DFT results

1. KNaMoF6 [P-31c]: r2SCAN+U electron eff. mass (ab plane) 44 m_0, me* along c 37 m_0